ordered In0.5Ga0.5Se (Pmn21) / PET-OMAD-S (machine-learned potential) / formation energy from the elements -0.46 eV/atom
PbSSeSn (R3m) / PET-OMat-S (machine-learned potential) / formation energy from the elements -0.49 eV/atom
FePtNi2 (P2/m) / LAK (remark: doubtful: it includes the strain energy of another functional's geometry) / formation energy from the elements -0.19 eV/atom
TaNb5C6 (P-62m) / PBE (remark: doubtful: it includes the strain energy of another functional's geometry) / formation energy from the elements -0.53 eV/atom
GeNiPdSi (Pm), 1 + 1 superlattice / LDA (remark: doubtful: it includes the strain energy of another functional's geometry) / formation energy from the elements -0.47 eV/atom
ordered ZrS1.5Te0.5 (C2) / PBEsol / formation energy from the elements -1.00 eV/atom
Bi2Nb3P2Ta (Pmm2) / PBEsol / formation energy from the elements -0.25 eV/atom
ordered Mo0.5W0.5B2 (P-6m2), 2 + 2 superlattice / r²SCAN (remark: doubtful: it includes the strain energy of another functional's geometry) / formation energy from the elements -0.39 eV/atom